* the gas-phase ion-pair formation e⁻ + Fe(dmbd)(CO)2 → Fe(dmbd)(CO)⁻ + CO⁺ + e⁻, dmbd: 2,3-dimethylbutadiene: r2SCAN-D4//ωB97X-D3(BJ) (remark: not checked against measurements; a ground state's spin is unsure) Eth (thermochemical, 0 K) 14.47 eV
* wurtzite Al0.67Sc0.33N(0001) film sandwiched between Co-terminated CoAl(001) electrodes under short-circuit conditions, monodomain layer 8 cation planes thick, lower-fraction cation ordered into zigzag chains, abrupt junctions, CoAl (CsCl prototype) strained to be commensurate with the layer: LDA on r2SCAN+rVV10 geometries (remark: not checked against measurements; sensitive to spin; a band edge may be pinned at the Fermi level) out-of-plane electric field in the film (negative when opposite to the polarization) -6.0 MV/cm
* a free-standing (101) film of 8 cation layers cut from polar orthorhombic (Pca21) Hf0.5Zr0.5O2, polar axis c, Hf and Zr in alternate planes, with 1 × (F⁻ added on the positive face and O replaced by F on the negative face) per 37 Å² cell: r2SCAN+rVV10 (remark: not checked against measurements) expansion (+) or contraction (−) of the 7–8 cation layer spacing relative to bulk (numbering starts at the face the polarization points toward) -9.1 %
* decomposition of surface-bound SiSiSi to surface-bound Si2 and silicon adatom on Ir(211): r2SCAN+rVV10//rev-vdW-DF2 (remark: not checked against measurements; an adsorbate's atoms are at most weakly bonded to each other) surface reaction energy ΔE, each adsorbate in its own cell 0.48 eV